KNaI2 in R-3m, +3% (0001) biaxial strain / PET-MAD-S 1.6 (machine-learned potential) (remark: without LO-TO splitting) / ω_max(Γ): 141 cm⁻¹
SnSiGe2 in Cm / DFT (r2SCAN) / atomic volume: 24.8 Å³ per atom
In2Al3P4As in R3m / DFT-PBEsol / reciprocal of the direction-averaged inverse hole effective mass: 0.252 m₀ / Voigt–Reuss–Hill shear modulus: 38.05 GPa / Young's modulus (Voigt–Reuss–Hill average): 97.66 GPa / elastic stiffness c11: 133.3 GPa / elastic stiffness c12: 49.89 GPa
Ag3Sb in P-6m2, -2% (0001) biaxial strain / AM05 / energy relative to the unstrained structure: 7.631 meV/atom / avg. in-plane stress (+ = tension): -3.395 GPa
chalcopyrite ZnSiAs2 in I-42d, -3% biaxial strain in the (100) plane / PET-MAD-S 1.6 (machine-learned potential) / atomic volume: 20.8 Å³ per atom
Co2ZrSi2 in I4/mmm / MACE-MPA-0 (machine-learned potential) / ΔEf: -0.81 eV per atom
HfNi2Si2 in I4/mmm, +1.2% biaxial strain in the (001) plane / DFT-PBE / near-Fermi-level density of states (DOS, window half-width ≈ 0.2 eV): 0.500 states/eV per atom / energy relative to the unstrained structure: 2.350 meV/atom / avg. in-plane stress (+ = tension): 2.443 GPa
NaAsSe2 in R-3m, lattice parameters set to AgAsSe2 values / DFT (r2SCAN) / mean nearest-neighbour (NN) spacing: 2.735 angstrom / average Na-site bond length (6 nearest neighbors): 2.872 angstrom
ZrNi3Si8 in C222 / DFT-PBEsol / D_calc: 5.097 g/cc / mean nearest-neighbour (NN) spacing: 2.460 angstrom / lattice parameter a: 4.755 angstrom / unit-cell parameter b: 8.774 angstrom / lattice parameter c: 7.683 angstrom / d_avg (Ni site to first-shell neighbours): 2.736 angstrom
InScO3 in P2/m / DFT-PBEsol / ΔEf: -2.65 eV per atom
AgHgO in P4/mmm / DFT-PBEsol / frequency of the lowest Γ-point optical mode (negative values denote imaginary frequencies): -64.26 cm⁻¹
CuMn2SbSe4 in Cm / mBJ / maximum local spin moment: 4.199 μB
gallium monotelluride (GaTe), free-standing 2D crystal, +1.5% in-plane biaxial strain / PBE+D3(BJ) / frequency of the lowest Γ-point optical mode (negative values denote imaginary frequencies): 40.91 cm⁻¹
2H-tungsten(IV) selenide, uniaxial strain ∥ [0001]: -3% / PBE+D3(BJ) / ε(0): 14.1; vs measured: unstrained WSe2 (P63/mmc): static permittivity 9 (along c)
Ge2Ga2Te5 in P-3m1, +1.6% (0001) biaxial strain / rev-vdW-DF2 / atomic volume: 27.4 Å³ per atom
Sr4RhSbO8 in C2/m, uniaxial strain ∥ [010]: +2.25% / DFT-PBEsol (remark: doubtful) / near-Fermi-level density of states (DOS, window half-width ≈ 0.4 eV): 0.137 states/eV per atom